tin grain-boundary diffusion along the CSL Σ5 (310)[001] symmetric tilt boundary in face-centred cubic rhodium | RPBE (remark: the same calculation in r2SCAN missed its lab check; may depend on the cell's width) | migration barrier of the Sn interstitial or interstitialcy (along [1-30]) 0.89 eV